| Crystal | Symmetry | Functional | Average net Bader charge per Fe atom [e] | Average net Bader charge per Ni atom [e] | Average net Bader charge per Cu atom [e] |
|---|---|---|---|---|---|
| FeNi2Cu | I4/mmm | r²SCAN | 0.49 | -0.20 | -0.09 |